Calculated properties

Crystal, Space group, Case, Functional, E_form [eV per atom]
Lu2Ru1.75Ti0.25O7, #227, disordered solid solution, r²SCAN, -2.6
FeB4O7, #11, -, r2SCAN+U, -2.5
CaEuBr4, #10, -, r2SCAN+rVV10, -2.3
PrNi2P2, #139, -, r²SCAN, -1.0
Zr5Si0.75Pt2.25, #193, disordered solid solution, r²SCAN, -0.9
PZO (PbZrO3), #38, -, r²SCAN, -2.7
NixMg1−xO (x = 0.125), #225, disordered solid solution, r2SCAN+U, -2.8
Cs3Tb2DyS6, C2/m, -, r2SCAN+rVV10, -2.2